First-principles data

Formula; Symmetry; Case; Theory; Remark; Result
tetragonal SrTiO3; -; vacancy on the Ti sublattice (V_{Ti}), total magnetization (μB): 1 for q = -3, 0 for q = -4; HSE06; "one charge is never the lowest (negative U); depends on the cell's size; may include a distortion of the host itself; from an extrapolated curve; such barriers missed their lab check, and real ones can be far lower"; "Marcus activation energy for electron capture by the defect in charge state -3 0.21 eV; ΔEb for hole capture, q = -4 (classical, from potential energy curves along the configuration coordinate) 0.16 eV; Marcus barrier for hole capture in charge state -4 0.18 eV"
AlN; -; Al-site P (P_{Al}), total magnetization (μB): 0 for q = 0, 1 for q = -1; DD-r2SCAN; "one charge is never the lowest (negative U); other motions may carry the capture; the carrier changes its orbital on the way; such barriers missed their lab check, and real ones can be far lower"; Marcus barrier for hole capture in charge state -1 1.60 eV
β-Si3N4; P63/m; C on Si's site next to Ti on Si's site, net spin 1 μB at charge -1 and 0 μB at charge -2, in a metastable form at charge -2; HSE06; "it has rearranged away from the named sites; a lower electronic state was found; the carrier changes its orbital on the way; one vibration describes it poorly; such barriers missed their lab check, and real ones can be far lower"; "Marcus activation energy for electron capture by the defect in charge state -1 0.02 eV; Marcus barrier for hole capture in charge state -2 1.08 eV"
ordered Hf0.5Zr0.5O2; Pc, #7; Y-vacancy pair (Y_{Zr}–V_{O}), O site, 1 Hf + 2 Zr neighbours at a mean 2.11 Å, net moment 0 μB at charge +1 and 1 μB at charge 0; HISS; "the host also self-traps holes; such barriers missed their lab check, and real ones can be far lower"; Marcus barrier for hole capture in charge state 0 2.09 eV
monoclinic HfO2; -; Si-vacancy pair (Si_{Hf}–V_{O}), O site in a shell of 3 Hf, mean radius 2.08 Å, charge states 0 and -1 with net moments of 0 μB and 1 μB respectively; DD-r2SCAN; "one vibration describes it poorly; the carrier changes its orbital on the way; such barriers missed their lab check, and real ones can be far lower"; Marcus activation energy for electron capture by the defect in charge state 0 0.01 eV
θ-Al2O3; -; vacancy on the Al sublattice (V_{Al}), on Al bonded to 4 O at 1.77 Å on average, magnetization 2 μB per cell at charge -1 and 1 μB per cell at charge -2, not the lowest-energy form at charge -1; DD-r2SCAN; such barriers missed their lab check, and real ones can be far lower; Marcus barrier for hole capture in charge state -2 0.19 eV
MgO; -; H interstitial (H_{i}), total magnetization (μB): 0 for q = +1, 1 for q = 0; HSE06; "one charge is never the lowest (negative U); other motions may carry the capture; one vibration describes it poorly; from an extrapolated curve; such barriers missed their lab check, and real ones can be far lower"; Marcus barrier for hole capture in charge state 0 0.40 eV
GaAs; -; Si-vacancy pair (Si_{As}–V_{As}), total magnetization (μB): 0 for q = +2, 1 for q = +1; r2SCAN; "one charge is never the lowest (negative U); other motions may carry the capture; such barriers missed their lab check, and real ones can be far lower"; Marcus activation energy for electron capture by the defect in charge state +2 0.09 eV